Computed values

Task: estimate the GGA-PBEsol result for half-Heusler VCoSn (remark: doubtful).
Answer: low-frequency dielectric constant 47.9

Q: What does GGA-PBEsol give for the magnesium zinc indium oxide MgZn2In2O6 [R3m] (remark: doubtful)?
A: The low-frequency dielectric constant is 13.2.